First-principles data

CsRbClI [P4mm] / MACE-MPA-0 (machine-learned potential) / G_VRH: 4.01 GPa / VRH-averaged elastic modulus E: 10.17 GPa / C11: 18.99 GPa / C12: 10.93 GPa / C13: 3.54 GPa / C33: 6.33 GPa
In3As2P [P3m1] / PBE+D3 (remark: doubtful) / G_VRH: 25.17 GPa / VRH-averaged elastic modulus E: 65.49 GPa / C11: 93.27 GPa / C12: 40.30 GPa / C13: 30.81 GPa / C33: 103.8 GPa